When NiSi2 on Si(110), with segregated Zr is calculated with r2SCAN with HSE06 band edges (remark: this method failed its lab check), the electron Schottky barrier is 0.26 eV and the hole Schottky barrier is 0.86 eV. When La5Si3/Si(111), with segregated Ga is calculated with r2SCAN with HSE06 band edges (remark: this method failed its lab check), the electron Schottky barrier is 0.41 eV and the hole Schottky barrier is 0.71 eV. We ran r2SCAN with hybrid band edges on the Ta0.7La0.3O2.2/Si heterojunction (remark: a learned potential made the glass; this method failed its lab check) and found that its conduction-band offset ΔEc (barrier for electrons) is 1.261 eV and its valence-band offset ΔEv (barrier for holes) is 3.346 eV. When Rh(100) on LaRhO3(100) is calculated with r2SCAN+rVV10 with HSE06 band edges (remark: this method failed a lab check: a barrier's change between two metals on one substrate), the electron Schottky barrier is 0.71 eV and the hole Schottky barrier is 1.43 eV. When Ti3Pd5 on GaAs(001) is calculated with r2SCAN with HSE06 band edges (remark: this method failed its lab check), the electron Schottky barrier is 0.74 eV and the hole Schottky barrier is 0.49 eV. We ran r2SCAN with HSE06 band edges on Yb/InP(110) (remark: this method failed a lab check: a barrier's change between two contacts on one III–V crystal; this method failed a lab check: a barrier's change between two nitrides or other such compounds on Si or Ge) and found that its electron Schottky barrier is 0.05 eV and its hole Schottky barrier is 1.29 eV. When CuPd(110) on ScPO4(100) is calculated with r2SCAN+rVV10 with HSE06 band edges, the electron Schottky barrier is 2.37 eV. When Pnma Pt2Ge3(100) on P-4m2 CdZnTe2(100) [zincblende (110)] is calculated with r2SCAN+rVV10 with HSE06 band edges (remark: this method failed a lab check: a barrier's change between two metals on one substrate), the electron Schottky barrier is 1.04 eV and the hole Schottky barrier is 0.49 eV. We ran r2SCAN+rVV10 with HSE06 band edges on In(101) on SnO2(110) (rutile structure) and found that its electron Schottky barrier is -0.31 eV. We ran r2SCAN+rVV10 with HSE06 band edges on LaCu2(0001) on trigonal La2O3(01-11) (remark: this method failed a lab check: a barrier's change between two metals on one substrate) and found that its electron Schottky barrier is 2.14 eV and its hole Schottky barrier is 3.14 eV. We ran r2SCAN+rVV10 with HSE06 band edges on IrSi(101) on GaSb(110) (remark: this method failed a lab check: a barrier's change between two metals on one substrate) and found that its electron Schottky barrier is 0.46 eV and its hole Schottky barrier is 0.16 eV. When IrSn2/CdTe(001) is calculated with r2SCAN with HSE06 band edges (remark: this method failed its lab check), the electron Schottky barrier is 0.49 eV and the hole Schottky barrier is 0.75 eV. When Ag3Sb/3C-SiC(001) is calculated with r2SCAN with HSE06 band edges (remark: this method failed its lab check), the electron Schottky barrier is 0.09 eV and the hole Schottky barrier is 2.13 eV. We ran r2SCAN with HSE06 band edges on TaPt3/ZnO(0001) (remark: this method failed its lab check) and found that its electron Schottky barrier is -0.72 eV and its hole Schottky barrier is 3.22 eV. When amorphous Si1O1.45N0.36 on 4H-SiC is calculated with r2SCAN with hybrid band edges (remark: a learned potential made the glass; this method failed a lab check: barrier for electrons), the conduction-band offset ΔEc (barrier for electrons) is 2.499 eV. When P63/mmc TaS2(0001) on C2/c SnNb2O6(100) is calculated with r2SCAN+rVV10 with HSE06 band edges (remark: this method failed a lab check: a barrier's change between two metals on one substrate), the electron Schottky barrier is 2.32 eV and the hole Schottky barrier is 0.17 eV.